Computed values

When the gas-phase reaction B(OH)2 → B(OH) + OH is calculated with a collision-limit estimate on PBE0-D3(BJ) (remark: not checked against measurements), the log10 of the upper limit to the high-pressure-limit rate constant (s⁻¹) at 200 °C is -29.6, the log10 of the upper limit to the high-pressure-limit rate constant (s⁻¹) at 300 °C is -21.3 and the log10 of the upper limit to the high-pressure-limit rate constant (s⁻¹) at 400 °C is -15.5. We ran ωB97M-V//ωB97X-D3(BJ) on the gas-phase dissociation Ga(NEt2)2⁺ → Ga(NEt2)⁺ + NEt2 (remark: not checked against measurements) and found that its ΔE_diss(0 K) is 2.56 eV. When Ga1 P1 Pd5 [P4/mmm] (r2SCAN structure) is calculated with r2SCAN meta-GGA (remark: the lattice has imaginary phonons at 295 K in one or more functionals), the ⟨vF⟩ is 7.37 ×10⁵ m/s. When an Al atom (bonded to 3 C, and to 3 Cu of the surface) of intact adsorbed AlEt3 on bare Cu(111) surface (coverage 1.14 per nm²) is calculated with r²SCAN ΔSCF on r²SCAN+rVV10 geometries (remark: not checked against measurements), the core-level Al 2p3/2 binding-energy shift (relative to Al bonded to 3 C in gaseous AlEt3, after adding the adsorbate-free surface's work function) is -1.81 eV, the initial-state part of the Al 2p3/2 shift (relative to Al bonded to 3 C in gaseous AlEt3, after adding the adsorbate-free surface's work function) is 0.95 eV and the final-state (screening) part of the Al 2p3/2 shift (relative to Al bonded to 3 C in gaseous AlEt3, after adding the adsorbate-free surface's work function) is -2.76 eV. We ran r²SCAN+rVV10//rev-vdW-DF2 on MoO2 adsorbed on Mo(110) precovered with 10.7 O per nm² (1.12 nm² cell) (remark: the same calculation in rev-vdW-DF2 missed its lab check on clean surfaces; the layer rearranges into a higher form than its reference, and a lower one may exist; an adsorbed state may be short-lived; the layer has a lower arrangement that the search missed) and found that its adsorption energy difference from the bare surface (positive if weaker) is 2.32 eV. We ran HSE06-D3(BJ)//r²SCAN+rVV10 on the reaction [C5H12O2Si]H* + RuO4 → [C5H12O2Si]ORuO2(OH)* at a full inhibitor layer of trimethoxy(propyl)silane (bound by Si(nPr)(OMe)3 + H* → SiC5H13O2* + CH4O; 2.8 per nm²), less one molecule per cell, on non-crystalline SiO2 with 4.1 surface OH groups per square nanometer (1.45 nm² cell) (remark: not checked against measurements; one patch of a glass that a learned potential made; the slab has a lower form) and found that its ΔE_rxn (separated reactants → adsorbed products) is -2.45 eV. When an Li atom inserted into amorphous ZrO2 (Fermi level at mid-gap) is calculated with HSE06 on r²SCAN geometries (remark: not checked against measurements; a learned potential made the glass), the minimum-energy charge state q is 1 e. We ran RPBE//r²SCAN+rVV10 on the reaction O-H* + SnMe4 → O-SnMe3* + CH4 (first ligand exchange) on hydroxylated bixbyite In2O3(111), with 3.4 bridging OH per nm² (1.78 nm² cell) (remark: r2SCAN+rVV10 missed its lab check on barriers) and found that its activation energy from the adsorbed state is 1.49 eV, its apparent activation energy (TS relative to the separated reactants) is 1.85 eV, its reverse activation energy from the adsorbed products is 1.57 eV and its overall reaction barrier, maximum energy rise from any state to a subsequent state, including product desorption is 1.85 eV. When aqueous-phase Si–N bond breaking by HF in silicon nitride modeled by the Si(OH)3-NHSi(OH)3 cluster (3 further explicit waters, etchant at 1 mol/L, associative path) is calculated with PBE0-D3(BJ)/SMD//B3LYP-D4 (remark: this method missed its lab check; the change with temperature is unreliable; ωB97M-V's Si-N barriers are far below those from measured etch rates), the log10 of the Eyring rate constant per bond (s⁻¹) at 80 °C and 1 M etchant is 4.5. We ran DD-r²SCAN on Ni on Si's site in 3C-SiC [F-43m] (net spin 0 μB at charge +2 and 1 μB at charge +1) (remark: such values missed their lab check) and found that its emission FWHM at 0 K for electron capture in charge state +2 is 0.34 eV. When polar orthorhombic Hf0.5Zr0.5O2 (space group Pca2₁) ((001) film at +3% biaxial strain, one quasi-random Hf16Zr16O64 cell) is calculated with r²SCAN+rVV10, the theoretical density is 7.923 g/cm³ and the effective polar-mode frequency is 274 cm-1. When the hydrogen-hydrogen pair (H_i–H_i) in Mg1 O1 (charge -1, spin 1/2, about D2h symmetry, nucleus: Mg with 6 O at 2.05 to 2.12 Å, 3.88 Å from the atom with the most spin, mean of 4 alike) is calculated with PBEsol on HSE06 geometries (remark: this charge is never the stable one; the isotropic part lacks core polarization), the A_iso(²⁵Mg) is -0.80 MHz and the axial component b of the ²⁵Mg hyperfine tensor (A∥ = A_iso + 2b) is -0.10 MHz. When a C atom (bonded to H and 2 C, and to Si of the surface; one of 2 alike) of intact adsorbed benzotriazole on bare (100)-oriented silicon surface with asymmetric dimers in a primitive (2×2) pattern (coverage 0.85 per nm²) is calculated with PBEsol ΔSCF on r²SCAN+rVV10 geometries (remark: not checked against measurements), the core-level C 1s binding-energy shift (relative to C bonded to H and 2 C in gaseous benzotriazole, 1.38 and 1.41 Å from its heavy neighbours) is -0.63 eV. We ran ωB97M-V//ωB97X-D3(BJ) on the reaction RuBr2(CO)4⁺(g) → RuBr(CO)4⁺(g) + Br(g) (remark: not checked against measurements) and found that its ΔE_diss(0 K) is 1.54 eV. We ran r2SCAN meta-GGA on an interstitial Mg solute atom in hydrogen-containing amorphous silicon nitride (SiN:H, 20% H) (charge 0, mean over cells) (remark: the glass is a bond-switching model; the guest binds to a flaw of the glass in some cells) and found that its Bader net charge qB of Mg at the initial site of the migration path is 1.73 e, its total spin moment at the initial state (IS) of the hop is 0 μB, its distance from Mg to its nearest atom at the start of migration is 1.97 Å and its distortion energy of the amorphous matrix in the initial state of migration is 5.27 eV. We ran r²SCAN + Boltzmann transport with a constant relaxation time on Rh1 Si1 Ta1 [Pnma] (r2SCAN structure, axes b < a < c) (remark: this method missed its lab check on Hall coefficients for a constant mean free path; the mean Hall coefficient's sign depends on the scattering that is assumed) and found that its initial slope dρ_H/dB of the ordinary Hall resistivity for B ∥ a at 295 K (negative if electron-like) is -5.95 ×10⁻¹⁰ m³/C, its low-field ordinary Hall constant at 295 K for a field applied along the b direction (positive if hole-like) is 2.41 ×10⁻¹⁰ m³/C, its low-field ordinary Hall coefficient RH at 295 K for B ∥ c is -24.9 ×10⁻¹⁰ m³/C and its direction-averaged ordinary low-field Hall coefficient RH at 295 K (negative for electrons) is -9.47 ×10⁻¹⁰ m³/C. When the decomposition of surface-bound CH3C(CH2)NH2 to surface-bound CH3C(CH)NH2 and hydrogen adatom on Rh(111) is calculated with r²SCAN+rVV10//rev-vdW-DF2 (remark: the same calculation in rev-vdW-DF2 missed its lab check; the slab's lower magnetic state isn't used), the transition-state energy relative to the adsorbed reactant is 0.32 eV and the energy of the activated complex relative to the reactant in the gas phase is -1.88 eV. We ran r²SCAN+rVV10 on the reaction AsH2C(CH3)3(g) → AsHC(CH3)3* + H* (dissociative adsorption) at neighbouring atoms of two dimers in one row (bare Ge and bare Ge) on clean Si(001)-(2×1) surface (2.36 nm² cell) (remark: the path was followed in a higher electronic state) and found that its d(As-Ge) of the new bond, product is 2.44 Å and its d(H-Ge) of the new bond, product is 1.53 Å. When the etch step *NH + HBr(g) → Br (held as an anion, near the surface but with no covalent bond to it) + *NH-H (HBr splitting its H-Br bond) on TiN(111), with a full layer of NH in the places of the next N (0.93 nm² cell) is calculated with RPBE//r²SCAN+rVV10 (remark: not checked against measurements), the initial-state adsorption energy E_ads (negative values indicate binding) is 0.05 eV and the ΔE from the separated reactants to the product is -0.49 eV. We ran HSE06 hybrid DFT on Lu8 Te1 [P-62m] (r2SCAN structure) and found that its ⟨vF⟩ is 4.04 ×10⁵ m/s. We ran ωB97M-V//ωB97X-D3(BJ) on gaseous AlH2(OiPr) (name: dihydrido(isopropoxo)aluminium) and found that its Al(3p) character of the attached electron's orbital at the anion's equilibrium geometry is 67 %, its Al(3s) character of the attached electron's orbital at the anion's equilibrium geometry is 14 %, its H(1s) character of the attached electron's orbital at the anion's equilibrium geometry is 7 %, its O(2p) character of the attached electron's orbital at the anion's equilibrium geometry is 5 %, its contribution from outside the free atoms' occupied shells to the extra electron's orbital in the optimised anion is 6 % and its √⟨r²⟩ of the excess-electron orbital at the anion's equilibrium structure is 2.3 Å. We ran LC-ωPBE-D3(BJ)/SMD//B3LYP-D4 on the aqueous cleavage of the Si-O bond of Si(CH3)(OH)2-OSiH3 (a cluster model of a low-k organosilicate) by HF with acetic acid (3 further explicit waters, etchant at 1 mol/L, its parts already together, an alternative to the lowest path found, associative path) (remark: this method missed its lab check) and found that its Gibbs free energy barrier at 25 °C (largest rise from the reactants or any preceding minimum) is 61.4 kJ mol⁻¹. We ran r²SCAN+rVV10 on a near-interface Si dangling bond with three N back-bonds at Si3N4 on both polar faces of Al0.25Ga0.75N (1.0 Å into the amorphous Si3N4 from interface 2, the N face, (000-1), of Al0.25Ga0.75N against Si3N4, total charge 0, reaction: among the atoms of Si• + HCl, a step that breaks N-Si and Si-H and forms N-H and Si-Cl) (remark: one path at one site in one model; a more direct path may be much lower; not checked against measurements) and found that its forward reaction barrier is 1.17 eV. We ran r²SCAN+rVV10 on single Cu atom on freestanding monolayer h-BN with a tetravacancy (one B and its three nearest neighbours missing) (remark: this method missed its lab check) and found that its binding energy at the most stable site, relative to the free atom (positive = bound) is 2.05 eV, its energy at the most stable site relative to bulk Cu is 2.09 eV and its energy at the global minimum site vs. adatom on the pristine sheet is -1.47 eV. When the reaction Ta(HCl)NCl2* → TaNCl2* + HCl* on N-terminated ε-TaN(10-11) is calculated with harmonic transition-state theory on rev-vdW-DF2 (remark: this method missed its lab check on barriers; freeing the products takes more than this barrier; no saddle was found on the path; a reactant or product has no intact minimum), the log10(kf/s⁻¹) at 200 °C is 12.9, the log10(kf/s⁻¹) at 300 °C is 13.0 and the log10(kf/s⁻¹) at 400 °C is 13.1. When gaseous WBr2 (name: tungsten dibromide) is calculated with ωB97M-V//ωB97X-D3(BJ), the ΔE_elec(triplet − quintet) is 0.17 eV. When dual cation-doped m-ZrO2 (P21/c) with Y on 6.25% and Sc on 6.25% of cation sites and charge-compensating vacancies on 3.12% of O sites (stress-free, one quasi-random Zr28Y2Sc2O62 cell) is calculated with r²SCAN+rVV10, the β angle is 99.0 deg and the cell volume divided by the number of cation sites is 35.37 Å3. When the reaction Rh(acac)* → Rh* + acac* on Si-terminated MnP-type RhSi(011) (axes b < a < c) (acac: acetylacetonate) is calculated with RPBE//rev-vdW-DF2 (remark: the saddle is mainly another motion than the bond's breaking; the top lies below the separated reactants or products), the transition-state energy relative to the adsorbed reactant is 0.97 eV. We ran PBEsol on r²SCAN+rVV10 geometries on perovskite-phase SrHfO3 with Nb occupying 1 of the Hf sites and N occupying 1 of the O sites in 8 formula units (lowest arrangement found, stress-free, space group P1, pseudocubic axes a ≤ b ≤ c) (remark: not checked against measurements) and found that its a-axis Born effective charge averaged over the N atoms is -1.91 e, its avg. N Born effective charge (BEC, bb component) is -1.91 e and its mean cc component of the Born effective charge tensor of N is -5.44 e. We ran HSE06 hybrid DFT on AuPb3 [I-42m] (r2SCAN structure) and found that its (ρ₀λ)_a, constant mean free path is 25.1 ×10⁻¹⁶ Ω m², its ρ₀λ product along c (constant mean free path approximation) is 14.7 ×10⁻¹⁶ Ω m² and its ρ0λ from the directionally averaged conductivity in the constant-mean-free-path approximation is 20.3 ×10⁻¹⁶ Ω m². When a vacant O lattice site in Ga1 In1 O4 Zn1 [R3m] (ordered model, (1 Zn + 3 In)-coordinated O site, charge +2, no free-carrier scattering, averaged over directions) is calculated with HSE06 (partly with r²SCAN force constants) + T-matrix and Boltzmann transport (remark: the same calculation in r2SCAN missed its lab check on dopants that give free carriers; the defect's scattering is probably a little low; the real, disordered material conducts heat much less well; a lower structure may have been missed; this charge state may not be the stable one), the phonon thermal conductivity at 300 K and a defect density of 1 × 10¹⁷ cm⁻³ is 25.4 W/(m·K), the κL at 300 K with 1 × 10¹⁸ defects/cm³ is 25.3 W/(m·K), the κL at 300 K with 1 × 10¹⁹ defects/cm³ is 24.7 W/(m·K), the lattice contribution to the thermal conductivity at 300 K with 1 × 10²⁰ defects per cm³ is 20.7 W/(m·K) and the lattice thermal conductivity κL (300 K, 1e21 defects/cm³) is 11.8 W/(m·K). When a gain peak (mostly the Si-O stretch of O bonded to Al and Si) in the infrared difference spectrum (after less before, reacting groups only, field normal to the surface, 20 cm-1 line width) of the step O-H* + SiMe3(NMe2) → O-SiMe3* + HNMe2 on amorphous Al2O3 with 7.2 OH per nm² (1.1 nm² cell) is calculated with r²SCAN+rVV10 (remark: such values missed their lab check in r2SCAN+rVV10; one small patch, and a learned potential made the glass; the product may have lower forms), the ν̃_harm is 1099 cm-1.